Computed values

r2SCAN meta-GGA run on La3NiIr2Zn3 (P-62m), (11-20) surface, ending in half a plane of Zn over 2 Zn and, on the other side, ending in half a plane of Zn over 2 La finished: γ_avg = 1.14 J/m², half the trace of the mean surface stress tensor (tensile positive) = 1.1 N/m
r2SCAN meta-GGA run on Sc-Ti-Cu-Ga compound ScTiCu4Ga2 (P4/mmm, tetragonal), (001) facet, terminated by ScGa over 2 Cu and, on the other side, terminated by 2 Cu over TiGa finished: γ_avg = 1.65 J/m², half the trace of the mean surface stress tensor (tensile positive) = 3.0 N/m